{"compound": "Pt5Li", "space_group": "P4/mmm", "method": "DFT (PBEsol)", "stiffness matrix element C33 [GPa]": 119.7, "stiffness matrix element C44 [GPa]": 79.36, "ν_H": 0.302, "isotropic aggregate V_P [km/s]": 3.467, "S-wave velocity of the polycrystalline material [km/s]": 1.846, "elastic-constant Debye temperature T_D [K]": 252.0}
{"compound": "Ag2Cu2TiS4", "space_group": "I-42m", "method": "DFT (r2SCAN)", "computed minimum vertical band gap [eV]": 1.943}
{"compound": "ZnS", "space_group": "P63mc", "method": "DFT (PBEsol)", "average electron effective mass [m_e]": 0.17, "experimental value": "ZnS (phase not stated): electron mass 0.28 m_e (at Γ)"}
{"compound": "RbCuInF6", "space_group": "P-31m", "method": "PBEsol+DMFT", "largest local d moment surviving at long times in the paramagnet [μB]": 0.960, "largest instantaneous d-shell magnetic moment [μB]": 0.981}
{"compound": "Nb2ZrSe6", "space_group": "C2/m", "method": "HSE06+D3(BJ)", "DOS within ~0.2 eV of E_F [states/eV per atom]": 0.416}
{"compound": "Bi2OSe2", "space_group": "P4/nmm", "system": "at 2 GPa", "method": "rev-vdW-DF2", "average electron effective mass [m_e]": 0.17}
{"compound": "Y4CdAuZn2", "space_group": "Pmm2", "system": "+1.5% biaxial strain in the (100) plane", "method": "DFT (r2SCAN)", "DOS within ~0.2 eV of E_F [states/eV per atom]": 0.741, "energy relative to the unstrained structure [meV per atom]": 3.042, "average in-plane normal stress (+ tensile, − compressive) [GPa]": 1.421}
{"compound": "MnFe4PdCo2", "space_group": "Pmmm", "method": "DFT (PBEsol)", "density [g cm⁻³]": 8.962, "⟨d_NN⟩ [Å]": 2.435, "lattice parameter a [Å]": 2.822, "unit-cell parameter b [Å]": 5.729, "unit-cell edge length c [Å]": 5.759, "avg. NN distance at the Co site (12 neighbors) [Å]": 2.571}